{"compound": "CuBr2 (cupric bromide)", "space_group": "P-3m1", "method": "LDA", "net magnetization [Bohr magnetons per atom]": 0.32}
{"compound": "Mn2K2Rb2O5", "space_group": "P21/c", "method": "PBE+U", "net magnetization [Bohr magnetons per atom]": 0.73}